{"formula": "MgNiGe", "sg": "Pnma", "xc": "DFT-r2SCAN", "nearest-neighbour Ni–Ge distance [angstrom]": 2.37, "nearest-neighbour Mg–Ni distance [angstrom]": 2.73}
{"formula": "Cs2KRh(CN)6", "sg": "P21/c", "xc": "DFT-r2SCAN", "nearest-neighbour C–N distance [angstrom]": 1.16, "nearest-neighbour Rh–C distance [angstrom]": 2.00, "nearest-neighbour K–N distance [angstrom]": 2.81, "nearest-neighbour Cs–N distance [angstrom]": 3.22}
{"formula": "schafarzikite-type MnSb2O4", "xc": "r2SCAN+U", "nearest-neighbour Sb–O distance [angstrom]": 1.94, "nearest-neighbour Mn–O distance [angstrom]": 2.15}
{"formula": "IrBi2", "sg": "C2/m", "xc": "r2SCAN+rVV10", "nearest-neighbour Ir–Bi distance [angstrom]": 2.71}
{"formula": "TlAlGeS3", "sg": "P2_1/m", "xc": "DFT-r2SCAN", "nearest-neighbour Ge–S distance [angstrom]": 2.33, "nearest-neighbour Al–S distance [angstrom]": 2.37, "nearest-neighbour Tl–S distance [angstrom]": 3.12}
{"formula": "KBiHg2Br8", "sg": "P-1", "xc": "r2SCAN+rVV10", "nearest-neighbour Hg–Br distance [angstrom]": 2.52, "nearest-neighbour Bi–Br distance [angstrom]": 2.84, "nearest-neighbour K–Br distance [angstrom]": 3.24}
{"formula": "Co2Se2BrCl", "sg": "Pmm2", "xc": "r2SCAN+rVV10", "nearest-neighbour Co–Cl distance [angstrom]": 2.29, "nearest-neighbour Co–Se distance [angstrom]": 2.33, "nearest-neighbour Co–Br distance [angstrom]": 2.39}
{"formula": "ZnNi2O3(O2)", "sg": "C2/m", "xc": "DFT-r2SCAN", "minimum O–O interatomic distance [angstrom]": 1.36, "nearest-neighbour Zn–O distance [angstrom]": 1.87, "nearest-neighbour Ni–O distance [angstrom]": 1.88}
{"formula": "PaH2Cl2", "sg": "R-3m", "xc": "r2SCAN+rVV10", "nearest-neighbour Pa–H distance [angstrom]": 2.17, "nearest-neighbour H–Cl distance [angstrom]": 2.46}
{"formula": "Sr3Cu2O4Br2", "sg": "I4/mmm", "xc": "r2SCAN+rVV10", "nearest-neighbour Cu–O distance [angstrom]": 1.97, "nearest-neighbour Sr–O distance [angstrom]": 2.57, "nearest-neighbour Cu–Br distance [angstrom]": 3.09}
{"formula": "CuPt-ordered GaAlAs2", "sg": "R3m", "xc": "DFT-r2SCAN", "nearest-neighbour Al–As distance [angstrom]": 2.45, "nearest-neighbour Ga–As distance [angstrom]": 2.46}
{"formula": "zircon-type ZrSiO4", "xc": "DFT-r2SCAN", "nearest-neighbour Si–O distance [angstrom]": 1.62, "nearest-neighbour Zr–O distance [angstrom]": 2.14}
{"formula": "Ca4NiO6", "sg": "R-3c", "xc": "DFT-r2SCAN", "nearest-neighbour Ni–O distance [angstrom]": 1.91, "nearest-neighbour Ca–O distance [angstrom]": 2.28}
{"formula": "Ag3MnBr8", "sg": "C2/m", "xc": "r2SCAN+U+rVV10", "nearest-neighbour Ag–Br distance [angstrom]": 2.58, "nearest-neighbour Mn–Br distance [angstrom]": 2.64}
{"formula": "Ba2SrZn2Ge2", "sg": "R-3m", "xc": "r2SCAN+rVV10", "nearest-neighbour Zn–Ge distance [angstrom]": 2.52, "nearest-neighbour Sr–Zn distance [angstrom]": 3.37, "nearest-neighbour Ba–Ge distance [angstrom]": 3.43}
{"formula": "Sc4GeTe3", "sg": "Cmmm", "xc": "DFT-r2SCAN", "nearest-neighbour Sc–Ge distance [angstrom]": 2.69, "nearest-neighbour Sc–Te distance [angstrom]": 2.91}
{"formula": "Sc2CrC3", "sg": "Pbam", "xc": "DFT-r2SCAN", "minimum C–C interatomic distance [angstrom]": 1.48, "nearest-neighbour Cr–C distance [angstrom]": 1.98, "nearest-neighbour Sc–C distance [angstrom]": 2.22}
{"formula": "Zr2NbSe6", "sg": "C2/m", "xc": "r2SCAN+rVV10", "nearest-neighbour Nb–Se distance [angstrom]": 2.61, "nearest-neighbour Zr–Se distance [angstrom]": 2.68}
{"formula": "NdPdSn", "sg": "Pnma", "xc": "DFT-r2SCAN", "nearest-neighbour Pd–Sn distance [angstrom]": 2.72, "nearest-neighbour Nd–Pd distance [angstrom]": 3.16}
{"formula": "Pu2NBr3", "sg": "C2/m", "xc": "r2SCAN+rVV10", "nearest-neighbour Pu–N distance [angstrom]": 2.28, "nearest-neighbour Pu–Br distance [angstrom]": 2.96}
{"formula": "Ca3BN3", "sg": "P4/mmm", "xc": "DFT-r2SCAN", "nearest-neighbour B–N distance [angstrom]": 1.35, "nearest-neighbour Ca–N distance [angstrom]": 2.25}
{"formula": "C4N6", "sg": "Cmce", "xc": "r2SCAN+rVV10", "nearest-neighbour C–N distance [angstrom]": 1.15, "minimum N–N interatomic distance [angstrom]": 1.31}
{"formula": "ZrTaTe4", "sg": "C2/m", "xc": "r2SCAN+rVV10", "nearest-neighbour Ta–Te distance [angstrom]": 2.81, "nearest-neighbour Zr–Te distance [angstrom]": 2.88}
{"formula": "Sr2YTaO6", "sg": "I4/m", "xc": "DFT-r2SCAN", "nearest-neighbour Ta–O distance [angstrom]": 1.99, "nearest-neighbour Y–O distance [angstrom]": 2.21, "nearest-neighbour Sr–O distance [angstrom]": 2.61}